Within PBEsol, trigonal CoPdAu$_2$In (P3m1, trigonal) (+1% uniaxial strain along [0001]) is found to have a volume of 17.6 Å³/atom.
orthorhombic HfTiV$_2$N$_4$ (Pmm2, orthorhombic) (+1.6% uniaxial strain along [001]) was studied in r²SCAN, where its longest center-to-vertex distance in the Ti coordination polyhedron equals 2.219 Å and its average Poisson strain equals -0.366 %.